r2SCAN ΔSCF on r2SCAN+rVV10 geometries predicts that a Ru atom (in C7H9Ru; bonded to 5 C, and to O and 3 Ir of the surface) of the adsorbed product of the step Ru(EtCp)2 → Ru(EtCp)* + EtCp* on 0.25 ML O(fcc)/Ir(111)-(2×2) (at a coverage of 0.98/nm²) (remark: not checked against measurements; the product may have lower forms; less sure for a transition metal in a compound) has a core-level Ru 3d5/2 binding-energy shift (relative to Ru bonded to 10 C in gaseous Ru(EtCp)2, after adding the adsorbate-free surface's work function) of 0.20 eV, an initial-state part of the Ru 3d5/2 shift (relative to Ru bonded to 10 C in gaseous Ru(EtCp)2, after adding the adsorbate-free surface's work function) of 3.04 eV and a final-state (screening) part of the Ru 3d5/2 shift (relative to Ru bonded to 10 C in gaseous Ru(EtCp)2, after adding the adsorbate-free surface's work function) of -2.84 eV.
RPBE ΔSCF on r2SCAN+rVV10 geometries gives a Ru atom (bonded to 6 C, and to 4 W of the surface) of intact adsorbed Ru(EtCp)2 on bare W(110) (coverage 0.88 per nm²) (remark: not checked against measurements; partly dissociated, with a bond stretched by over 18%; less sure for a transition metal in a compound) a core-level Ru 3d5/2 binding-energy shift (relative to Ru bonded to 10 C in gaseous Ru(EtCp)2, after adding the adsorbate-free surface's work function) of -0.73 eV.
PBEsol ΔSCF on r2SCAN+rVV10 geometries gives a surface Ru atom (bonded to 6 Al and 4 Ru, and to N of the adsorbate; 0.1 Å above the adsorbate-free surface's top heavy atom) beside intact adsorbed EtNH2 on bare RuAl(110) (coverage 1.00 per nm²) (remark: its lab check passed, but had no case like this) a ΔBE(Ru 3d5/2) vs. the substrate peak of 0.20 eV.
r2SCAN ΔSCF on r2SCAN+rVV10 geometries predicts that a Ru atom (in HO2Ru; bonded to H and 2 O, and to C of the surface) of reacted RuO4 (split into HORu (with H from the slab, on C) and 3 × O (on Si)) on Si(111), with one CH3 on each top Si atom (coverage 0.87 per nm²) (remark: not checked against measurements; other products may be lower; less sure, as electrons probably drifted into a level that the hole pulls down; less sure for a transition metal in a compound) has a ΔBE(Ru 3d5/2) vs. gas-phase RuO$_4$ (reference Ru bonded to 4 O) of -10.36 eV and a core-hole screening part of the Ru 3d5/2 CLS relative to Ru coordinated to 4 O in an isolated RuO$_4$ molecule of -2.42 eV.